Simulation summary

crystal, system, theory, remark, reactive adsorption energy from the gas (negative if exothermic) [eV]
F2 adsorbed on bare rutile TiO2(110), "coverage 0.87 per nm², reacted: split into 2 × F (on Ti), 1 F-F bond opened", rev-vdW-DF2//r²SCAN+rVV10, not checked against measurements; depends on the slab's thickness; other products may be lower, -3.19